Q: What does r2SCAN give for LiBa2OsO6 (space group Fm-3m)?
A: The magnetization is 0.087 T and the degree of spin polarisation at the Fermi energy is 93 %.

Task: estimate the r²SCAN+rVV10 result for TlCeGeS4 (space group P-1).
Answer: magnetization 0.065 T